First-principles data

The recoil ejection of Ge from the surface of bare buckled-dimer Ge(100)-p(2×2) + O (0.8 nm⁻²) (kick along the outward normal to the Ge atom, which has 2 Ge-Ge and 1 Ge-O bonds to the surface and lies 0.07 Å below the highest atom, 1.28 nm² cell at 0 K, one trajectory after a recoil of 6.258 eV, the departing fragment being the kicked atoms with any ligands that hung on them, less any that have broken away) was studied in r2SCAN molecular dynamics, where its fragment magnetic moment from atomic-sphere integration, t = 14.26 fs equals 0.00 μ_B, its fragment magnetic moment from atomic-sphere integration, t = 26.61 fs equals 0.00 μ_B, its fragment magnetic moment from atomic-sphere integration, t = 43.88 fs equals 0.23 μ_B, its fragment magnetic moment from atomic-sphere integration, t = 67.88 fs equals 0.25 μ_B, its fragment magnetic moment from atomic-sphere integration, t = 94.88 fs equals 0.33 μ_B and its fragment magnetic moment from atomic-sphere integration, t = 127.88 fs equals 0.20 μ_B.

Within LAK on r2SCAN geometries, an O atom (bonded to 1 Ga and 3 Zn; to 1 Ga and 2 Zn without the defect; 3.43 Å from the defect) at interstitial H (charge -1; as H on metal; nearest metals Ga at 1.6 Å, Zn at 2.1 Å, Ga at 2.3 Å, Ga at 2.9 Å and Ga at 3.1 Å) in amorphous gallium zinc oxide with an atomic Ga:Zn ratio of 2:1 (remark: such values missed their lab check; a learned potential made the glass; usually not the lowest form at this charge; includes a lasting rearrangement of the glass; the sign means little, as η is near 1) is found to have a ¹⁷O quadrupolar coupling constant C_Q of 3.08 MHz.

The reaction O-Al(NMe2)2* + NH3 → O-Al(NH2)(NMe2)* + HNMe2 (co-reactant's ligand exchange; following O-H* + Al(NMe2)3 → O-Al(NMe2)2* + HNMe2; the grafted Al is bonded to one O and one OH of the surface) on OH-terminated α-cristobalite SiO2(101) with 4.9 OH nm⁻² as single silanols (simulation cell of area 1.63 nm²) was studied in HSE06-D3(BJ)//r2SCAN+rVV10 (remark: r2SCAN+rVV10 missed its lab check on barriers; a higher saddle may lie on the way; the path ends above the lowest product, and the step's own rise may be far lower; the saddle covers only a later part of the step), where its overall barrier E_b (biggest climb from any state to a downstream state, up to and including desorption) equals 1.87 eV.

[MoO2(C4H4O5)(OH)(H2O)]⁻(aq) (distorted octahedral, singlet, ligand bound by 1 alcohol O and 1 carboxyl O, protonated at carboxyl O; ligand, in any protonation state: L-malate) was studied in ωB97M-V/SMD//B3LYP-D4 with no outer waters, where its Wiberg bond index between Mo and the ligand alcohol O equals 0.69, its Wiberg bond order between molybdenum and the coordinated carboxyl oxygen equals 0.31, its smallest Mo–O(oxo) WBI equals 1.64, its largest Wiberg bond order between Mo and an oxo ligand equals 1.69, its Mo–hydroxido Wiberg BO equals 0.72 and its Wiberg bond index (WBI) of the Mo–water bond equals 0.15.

Within DFT (r2SCAN), the hydrogen–beryllium complex (H_i–Be_Al) in wurtzite AlN (No. 186) (charge 0, C3v symmetry, atom: the defect's H, with 1 N as neighbours) is found to have a highest local vibrational mode (LVM) frequency with only this atom allowed to move of 3436 cm⁻¹, a single-atom vibrational frequency along the axis of intermediate stiffness with all other atoms frozen of 670 cm⁻¹ and an Einstein wavenumber along the softest principal axis (all other atoms fixed) of 628 cm⁻¹.

The tin–manganese complex (Sn_Ga–Mn_Ga) in wurtzite GaN (No. 186) (charge +1, spin 2, about C1 symmetry, nucleus: Sn with 4 N at 2.02 to 2.05 Å, part of the defect, 3.27 Å from the atom with the most spin) was studied in DD-PBE0 on HSE06 geometries, where its site spin magnetisation (Voronoi-cell integration) equals 0.009 electrons.

Within hybrid DFT (HSE06), a zirconium-on-scandium substitution in cubic Sc2O3 (at the Sc site with 6 O neighbors (average distance 2.12 Å), spin moment 1 μB in the 0 charge state and 0 μB in the -1 charge state) (remark: one charge is never the lowest (negative U)) is found to have an offset ΔQ of the potential energy curve minima for charge states 0 and -1 of 2.02 amu^½ Å and a maximum displacement of any atom between the q = 0 and q = -1 geometries of 0.13 Å.

Ti on Hf's site next to interstitial Li in monoclinic HfO2 (P21/c) (in its lowest form at each charge) was studied in DFT (r2SCAN) (remark: the supercell may bias an open shell's anisotropy; not checked against measurements), where its lowest eigenvalue of the elastic dipole tensor in charge state -1, with the Fermi level at the VBM (positive for lattice expansion) equals -1.6 eV, its elastic dipole tensor, middle principal component, q = -1, E_F at VBM, positive if the defect expands the lattice equals 0.6 eV and its P_max(q = -1, E_F = E_VBM), largest eigenvalue of the elastic dipole tensor (positive = expansion) equals 10.3 eV.

the gas-phase dissociative electron attachment e⁻ + TeH(OtBu) → TeH⁻ + OtBu was studied in B2GP-PLYP-D3(BJ)//ωB97X-D3(BJ) (remark: not checked against measurements), where its 0 K thermochemical threshold energy equals 0.19 eV.

Within hybrid DFT (HSE06), Sb_Se defect in a free-standing GaSe monolayer (remark: a lower bound, as the guest's own compounds aren't counted; not checked against measurements) is found to have an E_f(q = 0), Ga-rich, μ_Sb = μ(solid Sb) of 0.96 eV and an E_f(q = 0), Se-rich, μ_Sb = μ(solid Sb) of 2.38 eV.

An O atom (neighbours Zn at 1.98 Å (which has 4 O), Zn at 2.00 Å (4 O), In at 2.16 Å (5 O), In at 2.20 Å (6 O)) in amorphous InGaZnO4 with a low mass density of 5.53 g cm⁻³ (quenched sample no. 7, free of defects, convolved with a 1 eV broadening function, energies calibrated on the observed peak of ZnO) was studied in r2SCAN with a full core hole (remark: such values missed their lab check; a learned potential made the glass), where its O K-edge absorption onset at a cross section of 0.25 Mb equals 532.16 eV, its centroid energy of the O K-edge absorption spectrum between 528 and 548 eV equals 538.16 eV, its energy of the 1st of 2 peaks in the oxygen K-edge X-ray absorption spectrum equals 534.0 eV and its O K-edge NEXAFS peak energy (2nd peak out of 2) equals 536.4 eV.

The reaction OH(surface) + 1/2 Br2(g) → Br(surface) + 1/2 O2(g) + 1/2 H2(g) on (0001) surface of β-Si3N4 bearing 6.0 OH and 6.0 NH per nm², after 4.0 OH per nm² were replaced by Br (cell area 1.50 nm²) was studied in rev-vdW-DF2//r2SCAN+rVV10 (remark: not checked against measurements; the starting surface has a lower form), where its cumulative average reaction energy up to this coverage, starting from zero equals 2.28 eV.

Within r2SCAN-D4/SMD//B3LYP-D4, the aqueous cleavage of the Ga-O bond of Ga(OH)2(H2O)-OZn(OH)(H2O)2 (a cluster model of an oxide of In, Ga, Zn or Sn, such as IGZO or ITO) by HF with H3O⁺ (3 further explicit waters, etchant at 1 mol/L, its parts already together, a path on which the metal first binds the new group) (remark: this method missed its lab check; the change with temperature is unreliable; the metal has fewer neighbors than in many solids, so may react far more easily than its film; the metal may hold too few waters; ωB97M-V's barriers on metals are below measured ones; forms with a further bridge, which can be much lower, were left out) is found to have a base-10 logarithm of the per-bond Eyring rate in s⁻¹ at 80 °C and a pre-associated etchant concentration of 1 mol L⁻¹ of 7.6.

An O atom (bonded to 1 Ga and 3 Zn; 2.74 Å from the defect) at an O vacancy holding one H (charge -1; as H on metal; the missing O was bonded to 1 Ga and 3 Zn; nearest metals Ga at 1.8 Å, Zn at 2.1 Å, Zn at 2.2 Å, Zn at 2.8 Å and Zn at 3.2 Å) in amorphous gallium zinc oxide with an atomic Ga:Zn ratio of 1:2 was studied in LAK on r2SCAN geometries (remark: such values missed their lab check; a learned potential made the glass; metals trap two of the electrons, and in HSE06 such forms are almost never as stable as charge +1), where its ¹⁷O quadrupolar coupling constant C_Q equals 2.72 MHz.

Within r2SCAN on HSE06 geometries, a copper-on-germanium substitution in rutile GeO2 (charge -2, spin 1/2, about C2h symmetry, nucleus: O with 2 Ge at 1.79 Å and 1 Cu at 2.05 Å, 2.05 Å from the atom with the most spin, mean of 2 alike) (remark: in a test radical the isotropic part was over 25% off the all-electron value) is found to have a ¹⁷O A_iso of 2.92 MHz and an A_dip(¹⁷O) (A∥ = A_iso + 2A_dip) of -2.83 MHz.

The vacancy–nitrogen complex (Vac_Sc–N_i) in Al2Sc (No. 227) was studied in DFT (r2SCAN) (remark: only metastable, as the same atoms are lower as a pair), where its defect relaxation volume (192-site supercell) equals 6.5 Å³, its d_min(defect–Al) equals 1.89 Å and its N–vacancy-centre distance equals 1.77 Å.